Computed values

Within HSE06, rhombohedral Ti(SeO3)2 (space group R3) is found to have a theoretical energy band gap of 3.79 eV.
Within HSE06, Cs2NaRhI6 (space group Fm-3m) is found to have a theoretical energy band gap of 1.42 eV.
triclinic ZnMnP2O7 (space group P-1) was studied in HSE06, where its theoretical energy band gap equals 4.70 eV.
Rb2Pm2HfSe6 (space group C2/m) was studied in HSE06 (remark: 4f levels left out), where its theoretical energy band gap equals 2.38 eV.
orthorhombic VTc2O9 (space group Cmc21) was studied in r2SCAN+rVV10, where its theoretical energy band gap equals 0.90 eV.
Within r2SCAN, Ti3Mn2Ru (space group P4/mmm) is found to have a theoretical energy band gap of 0.00 eV.
Within HSE06, PdGeTe (space group F-43m) is found to have a theoretical energy band gap of 0.00 eV.
rhombohedral CdPdO3 (space group R-3) was studied in HSE06, where its theoretical energy band gap equals 2.46 eV.
orthorhombic Pd3Au4Bi (space group Immm) was studied in r2SCAN, where its theoretical energy band gap equals 0.00 eV.
Within r2SCAN, Mg4Ag2ZnGa2 (space group P-1) is found to have a theoretical energy band gap of 0.00 eV.
Within HSE06, orthorhombic MoSe2Cl12 (space group Fdd2) is found to have a theoretical energy band gap of 1.52 eV.
Within r2SCAN, cubic TiVWAl (space group F-43m) is found to have a theoretical energy band gap of 0.00 eV.
Within HSE06, monoclinic CsTiPo2 (space group C2/c) is found to have a theoretical energy band gap of 1.79 eV.
monoclinic TiTa2Se4 (space group C2/m) was studied in HSE06, where its theoretical energy band gap equals 0.00 eV.
rhombohedral LaCdPO (space group R-3m) was studied in HSE06, where its theoretical energy band gap equals 2.12 eV.
trigonal NaHgGaF6 (space group P-31c) was studied in r2SCAN, where its theoretical energy band gap equals 3.58 eV.